{"compound": "Y2SbS3", "space_group": "P-3m1, no. 164", "method": "r2SCAN+rVV10", "remark": "the crystal is unstable", "energy to release solid elemental sulfur [eV per S atom]": 1.74}
{"compound": "CsCuHfS3", "space_group": "Pnma, no. 62", "method": "DFT (r2SCAN)", "remark": "the crystal is unstable", "energy to release solid elemental sulfur [eV per S atom]": 1.55}